orthorhombic PtSi [Pnma], Sc substituting for Pt, 1 in 16 by DFT-r2SCAN → N(E) within ~0.4 eV of E_F 0.271 states/eV per atom
ZrMn6GaSn5 [P-6m2] by DFT-PBEsol → N(E) within ~0.4 eV of E_F 0.600 states/eV per atom, near-E_F spin polarization 6.96 %, highest spin moment of any atom 2.211 Bohr magnetons
Mo2Ir5Pt [Amm2], neutral Ir vacancy defect (site 2 of 3), 32-atom host supercell by SCAN+rVV10 → N(E) within ~0.4 eV of E_F 0.665 states/eV per atom
gold (Au) [Fm-3m], substitutional W, 1 of 27 replaced by HISS → N(E) within ~0.4 eV of E_F 0.315 states/eV per atom
Ta4AlC3 [P6_3/mmc], Zr substituting for Al, 12.5% Zr doping by DFT-r2SCAN → N(E) within ~0.4 eV of E_F 0.310 states/eV per atom
La3PdAl3Si2 [P31m], neutral Al-on-Si antisite, 27-atom host supercell by DFT-HSE06 → N(E) within ~0.4 eV of E_F 0.371 states/eV per atom
Sc4Co3Ga [P4/mmm], Pb substituting for Ga, 1 of 4 replaced by DFT-PBEsol → N(E) within ~0.4 eV of E_F 0.563 states/eV per atom, near-E_F spin polarization 9.44 %, net spin magnetisation per cell 3.383 Bohr magnetons, highest spin moment of any atom 0.514 Bohr magnetons
Sc3PtGa2Al3 [P-62m], neutral Al self-interstitial, 27-atom host supercell by DFT-PBEsol → N(E) within ~0.4 eV of E_F 0.402 states/eV per atom
Ca6TaO8 [Fm-3m], Sb substituting for Ca, 16.7% Sb by DFT-PBEsol → N(E) within ~0.4 eV of E_F 0.008 states/eV per atom
FeZrF6 [Fm-3m] by OFR2 → N(E) within ~0.4 eV of E_F 0.505 states/eV per atom, near-E_F spin polarization -100 %, highest spin moment of any atom 3.702 Bohr magnetons
LuMn4Al8 [C2/m], Sn substituting for Al (14-fold site), 1 of 16 replaced by DFT-PBEsol → N(E) within ~0.4 eV of E_F 0.677 states/eV per atom
Lu2Ni2In [P4/mbm], Mg substituting for In, 1 of 6 replaced by r²SCAN+SOC → N(E) within ~0.4 eV of E_F 0.654 states/eV per atom